Calculated properties

Within PBEsol+SOC, the (001) facet of Co-Pd compound CoPd2 (Immm, orthorhombic) (4.0 Å slab) is found to have a surface energy γ of 2.1 J/m².
the ordered Cd0.5Hg0.5S(11-20) surface (R3m, rhombohedral) (4.1 Å slab) was studied in PET-OMAD-S (machine-learned potential), where its surface energy γ equals 0.3 J/m².
The (100) facet of barium calcium zinc phosphide BaCaZnP2 (Cmc21, orthorhombic) (4.2 Å slab) was studied in DFT-r2SCAN, where its surface energy γ equals 0.8 J/m².
Within DFT-PBEsol, the (101) facet of Zr-Nb-Pd compound Zr2Nb2Pd (I4/mmm, tetragonal) (13.1 Å slab) is found to have a surface energy γ of 2.3 J/m².
In the lab, Ga (Cmce) shows a mean surface energy of 0.77 J/m² (293 K). Within DFT-HSE06, the (010) facet of Ga (gallium) (Cmcm, orthorhombic) (4.0 Å slab) (remark: doubtful: it includes the strain energy of another functional's geometry) is found to have a surface energy γ of 0.7 J/m².
The (001) facet of palladium telluride Pd4Te (P-421c, tetragonal) (14.4 Å slab) was studied in vdW-DF2 (remark: doubtful: it includes the strain energy of another functional's geometry), where its surface energy γ equals 0.6 J/m².
Within DFT (LDA), the (100) facet of cesium silver selenide CsAg3Se2 (C2/m, monoclinic) (22.8 Å slab) (remark: doubtful: it includes the strain energy of another functional's geometry) is found to have a surface energy γ of 0.5 J/m².
Within DFT-HSE06, the (001) surface of CuAu2Te4 (C2/m) (12.1 Å film) (remark: doubtful: it includes the strain energy of another functional's geometry) is found to have a surface energy γ of 0.1 J/m².
The (100) facet of Pd-Zn compound PdZn3 (I4/mmm, tetragonal) (3.8 Å slab) was studied in optB88-vdW (remark: doubtful: it includes the strain energy of another functional's geometry), where its surface energy γ equals 1.1 J/m².
The (11-20) facet of potassium lithium sulfide KLiS (P63/mmc, hexagonal) (10.4 Å slab) was studied in DFT-HSE06, where its surface energy γ equals 0.5 J/m².
Within DFT-HSE06, the Ag2SiS3(100) surface (Cmc21, orthorhombic) (11.4 Å slab) is found to have a surface energy γ of 0.1 J/m².
Within DFT-HSE06, the (100) surface of CaRhBi2 (P4/nmm) (9.0 Å film) (remark: doubtful: it includes the strain energy of another functional's geometry) is found to have a surface energy γ of 0.5 J/m².
The (110) surface of FePdAl2 (P4/mmm) (6.2 Å film) was studied in SevenNet-l3i5 (machine-learned potential), where its surface energy γ equals 1.7 J/m².
Within PET-OMat-S (machine-learned potential), the (10-10) surface of Pt5Ni (P-62m) (12.2 Å film) is found to have a surface energy γ of 1.9 J/m².
Within HSE03, the In3AsS3(010) surface (Cm, monoclinic) (10.1 Å slab) (remark: doubtful: it includes the strain energy of another functional's geometry) is found to have a surface energy γ of 0.4 J/m².
Within r²SCAN+D3(BJ)+SOC, the (100) facet of Sc-Cu-In compound Sc2Cu2In (P4/mbm, tetragonal) (7.1 Å slab) is found to have a surface energy γ of 1.9 J/m².
the ordered W0.5Mo0.5(010) surface (Cmme, orthorhombic) (4.5 Å slab) was studied in DFT-r2SCAN, where its surface energy γ equals 3.1 J/m².
Within MACE-MPA-0 (machine-learned potential), the (001) facet of Y-Al compound YAl (Cmcm, orthorhombic) (4.4 Å slab) is found to have a surface energy γ of 1.1 J/m².
The (0001) surface of TiCo3 (P63/mmc) (14.4 Å film) was studied in PET-OMat-S (machine-learned potential), where its surface energy γ equals 2.2 J/m².
Within PET-OMat-S (machine-learned potential), the (101) facet of Fe-Co compound FeCo4 (I4/m, tetragonal) (7.6 Å slab) is found to have a surface energy γ of 2.6 J/m².
Within DFT-PBEsol, the (10-10) surface of Zr6RuIn (R-3) (4.7 Å film) is found to have a surface energy γ of 1.6 J/m².
Within DFT-HSE06, the Cs2CaClI3(100) surface (Immm, orthorhombic) (10.7 Å slab) is found to have a surface energy γ of 0.1 J/m².
Within SevenNet-l3i5 (machine-learned potential), the (110) facet of Ba-Mg-In compound Ba4MgIn (P4/mmm, tetragonal) (9.0 Å slab) is found to have a surface energy γ of 0.2 J/m².
The (10-10) surface of WCoGe (P-62m) (10.4 Å film) was studied in MACE-MPA-0 (machine-learned potential) (remark: doubtful: the cells may differ in a second way, such as a distortion that only some of them made, so their differences needn't come from the stated change), where its surface energy γ equals 2.4 J/m².